Computed values

Within r²SCAN, the (010) surface of In3PSb2 in Cm (film thickness 13.4 Å) is found to have a calculated VBM–CBM gap of 0.82 eV.